Crystal & Space group & Case & experimental value & Theory & Remark & Result \\
\hline
nickel orthosilicate olivine & - & neutral Ni vacancy (V$_{Ni}$), Ni-rich conditions & - & r²SCAN+U & - & E$_{form}$ 4.69 eV \\
Cu2HgSiSe3S & Pmn21 & - & - & HSE06 hybrid DFT & - & theoretical E$_{gap}$ 1.21 eV \\
Al$_9$Ni$_2$Ba & P6/mmm & - & - & r2SCAN meta-GGA & - & current spin polarisation (positive for majority spin) 0.00 %; ω$_p$,min over all directions 3.78 eV; highest Drude plasma frequency along any direction 4.32 eV; ρλ product 19.6 10⁻¹⁶ Ω m²; product of bulk resistivity and mean free path along the most favourable axis 16.7 10⁻¹⁶ Ω m²; ρ$_{0λ}$ along the worst transport axis 21.5 10⁻¹⁶ Ω m² \\
(021) brookite titanium dioxide surface & - & - & TiO2 (phase not stated): ionisation energy 7.3 eV & r2SCAN meta-GGA & - & ionisation energy 7.65 eV \\
double perovskite TaScBa$_2$O$_6$ & - & - & - & r2SCAN meta-GGA & - & modulus of rigidity 103 GPa; Young's modulus (Y) 255 GPa \\
Ga$_3$Ni$_2$Ge & R3m & - & - & r2SCAN meta-GGA & - & formation enthalpy -0.30 eV atom⁻¹ \\
SnCuTi & P6$_3$mc & - & - & r2SCAN meta-GGA & - & B$_0$ 102 GPa \\
(11-2) Mg$_2$TeO$_5$ surface & C2/c & - & - & r²SCAN+rVV10 & - & γ$_{surf}$ 1.38 J/m^2 \\
Cd$_2$Ag$_3$F$_7$ & Cmc2$_1$ & - & - & r²SCAN+rVV10 & - & magnetization M 0.00 Bohr magnetons per atom \\
aluminum arsenate & I-4 & - & AlAsO4 (P3121): formation enthalpy -1431.1 kJ/mol, or -2.4721 eV/atom (298.15 K) & r2SCAN meta-GGA & - & formation enthalpy -2.16 eV atom⁻¹ \\
zirconium nickel tin half-Heusler & - & - & - & r²SCAN+rVV10 & - & formation enthalpy -0.77 eV atom⁻¹ \\
1T-GeTe2 & P-3m1 & - & - & r²SCAN+rVV10 & - & D$_{calc}$ 6.39 g/cm3; E$_{hull}$ (compound itself excluded from the hull) 128 meV/atom; E$_{coh}$ per atom 2.92 eV atom⁻¹; DOS at E$_F$ 0.61 per eV per atom \\
(11-22) AlAcSr surface & P6$_3$/mmc & - & - & r2SCAN meta-GGA & - & electron work function 2.49 eV \\
CuNaO & I4/mmm & - & - & r²SCAN+U & - & magnetization M 0.00 Bohr magnetons per atom \\
(112) Sn$_2$InAgBa surface & I-4m2 & - & - & r²SCAN+rVV10 & - & γ$_{surf}$ 0.59 J/m^2 \\
BeHg$_3$Te$_4$ & P-43m & - & - & r²SCAN+rVV10 & - & B$_0$ 47 GPa \\
NaGaTe2 & I4/mcm & - & - & HSE06 hybrid DFT & - & theoretical smallest valence-to-conduction band separation at the same k-point 1.03 eV \\
ordered Ba$_{1.5}$Sr$_{0.5}$CaWO$_6$ & P1 & - & - & r2SCAN meta-GGA & - & electronic contribution to the dielectric constant from r2SCAN 4.13 \\
S12A7 & I-4 & H interstitial defect (H$_{i}$) & - & derived from the study of a defect (r²SCAN, against HSE06's band edges), and from the study of self-trapping (r²SCAN, with the carrier's self-interaction removed) & - & ΔE for replacing h⁺ with H⁺ -1.34 eV \\
Y$_{15}$TiO$_{32}$ & Cm & - & - & r2SCAN meta-GGA & - & modulus of rigidity 52 GPa; Young's modulus (Y) 140 GPa \\
Sr3Sc4O9 & R3 & - & - & r²SCAN+rVV10 & - & modulus of rigidity 64 GPa; Young's modulus (Y) 166 GPa \\
Mn$_2$YC$_2$ & Fddd & - & - & r2SCAN meta-GGA & - & B$_0$ 135 GPa \\
CoSc$_{15}$Ge$_{32}$ & Cm & - & - & r2SCAN meta-GGA & - & maximum atomic magnetic moment μ$_{max}$ 1.62 Bohr magnetons; saturation magnetisation μ_0M_s 0.00 T; magnitude of the spin polarization at the Fermi level 0.00 %; magnetic energy difference ΔE = E$_{other}$ − E$_{FM}$ (lowest-energy other order) -12 meV per magnetic atom \\
orthorhombic InLiO$_4$Pb (1 1 0) & Imma, orthorhombic & - & - & r²SCAN+rVV10 & - & γ$_{surf}$ 1.01 J/m^2 \\
zinc sulphate & I-4 & - & ZnSO4 (phase not stated): formation enthalpy -982.8 kJ/mol, or -1.698 eV/atom (298 K, anhydrous) & HSE06 hybrid DFT & - & formation enthalpy -1.53 eV atom⁻¹ \\
(100) SnZnNa$_2$Se$_4$ surface & I-4 & - & - & r2SCAN meta-GGA & - & ionisation energy 6.07 eV \\
(110) Pt$_3$Sb surface & I4/mmm & - & - & r2SCAN meta-GGA & perhaps lowered by a distortion & γ$_{surf}$ 1.25 J/m^2 \\
BiAgRb$_2$F$_6$ & Fm-3m & - & - & r2SCAN meta-GGA & - & energy separation between the CBM and the opposite-spin conduction band edge 0.00 eV; splitting between the lowest and next conduction bands at the conduction band minimum 1.78 eV; minimum splitting between the top two valence bands near the VBM 0.47 eV; smallest principal effective mass of holes 0.93 m₀; effective hole mass m$_h$* along the direction of largest mass 0.93 m₀; energy separation between the VBM and the opposite-spin valence band edge 0.00 eV \\
TaZrP & Pnma & - & - & r²SCAN, harmonic & - & frequency of the lowest-lying optic mode at the Brillouin-zone centre (r²SCAN, imaginary taken as negative) 109 1/cm; max. phonon frequency at q = 0 (r2SCAN, without NAC) 373 1/cm; DFT (r2SCAN) frequency of the lowest-lying period-doubling lattice mode (imaginary taken as negative) 60 1/cm; largest imaginary phonon frequency (r2SCAN, given as negative, 0 if none) 0 1/cm; highest lattice vibrational frequency from the r2SCAN meta-GGA 381 1/cm; average phonon frequency (r2SCAN) 218 1/cm \\
B2 CdY & Pm-3m & - & - & r2SCAN meta-GGA & - & formation enthalpy -0.40 eV atom⁻¹ \\
CuCd2GaTe4 & I-42m & - & - & r²SCAN+rVV10 & no self-trapped carrier was found & self-trapping energy E$_{ST}$ of a hole 0.00 eV \\
Y8Pd7AgBi8 & F-43m & (110) surface & - & r2SCAN meta-GGA & - & γ$_{surf}$ 1.04 J/m^2 \\